Computed values

When CH3 adsorbed on Rh(111) precovered with 2.5 Me-amd per nm² (1.57 nm² cell, Me-amd: N,N'-dimethylacetamidinate) is calculated with rev-vdW-DF2, the smallest bond length between C of the adsorbate and Rh of the surface is 2.26 Å and the adsorbate C–H bond length is 1.12 Å.